First-principles data

crystal; system; method; smallest Zr–O_carboxyl WBI; greatest Wiberg BO of any Zr–O(carboxy) bond; lowest Zr–O(H2O) WBI; largest Zr–water Wiberg bond order
aqueous [Zr(C3H2O4)2(H2O)4]; "square antiprismatic, singlet, ligand bound by 4 carboxyl O; ligand, in any protonation state: malonate"; ωB97M-V/SMD//B3LYP-D4 with no outer waters; 0.53; 0.58; 0.30; 0.33